Calculations on the reaction CCCHO* → CCCO* + H* on Rh(100) with r²SCAN+rVV10//rev-vdW-DF2 (remark: the same calculation in rev-vdW-DF2 missed its lab check) yield an Ea from the adsorbed reactant of 1.11 eV. Calculations on the reaction Ir(Me-amd)(CO)2* → Ir(CO)2* + Me-amd* on Ir(111) precovered with 23.0 B per nm² (1.61 nm² cell, Me-amd: N,N'-dimethylacetamidinate) with optB88-vdW//rev-vdW-DF2 (remark: the same calculation in rev-vdW-DF2 missed its lab check on clean surfaces' barriers; the layer has a lower arrangement that the search missed; the barrier may be far too high, as the path may not begin at the reactant's lowest pose; the search may have missed a lower arrangement of the layer; DFT didn't follow the whole path) yield an Ea from the adsorbed reactant of 1.30 eV and an apparent activation barrier, referenced to the gas-phase reactant of -1.89 eV. With optB88-vdW//rev-vdW-DF2, we obtain for the reaction CH3CH2I* → CH2CH2I* + H* on Ru(0001) precovered with 1.3 cod per nm² (1.59 nm² cell, cod: 1,5-cyclooctadiene) (remark: the same calculation in rev-vdW-DF2 missed its lab check on clean surfaces' barriers; the saddle is mainly another motion than the bond's breaking; a reactant or product has no intact minimum; further bonds break past the saddle) an Ea from the adsorbed reactant of 0.10 eV. With rev-vdW-DF2, we obtain for the loss of one H atom from adsorbed CH₃OH to the Mo(321) surface, leaving CH₃O* and H*, at a N(CH₃)₂ precoverage of 3.6 per nm² (in-plane cell area 1.11 nm²) (remark: this method missed its lab check on clean surfaces' barriers) an Ea from the adsorbed reactant of 0.20 eV, a reverse activation energy relative to the separately adsorbed products of 2.03 eV and a transition-state energy relative to that on the clean surface, both referenced to the gas phase of 0.58 eV.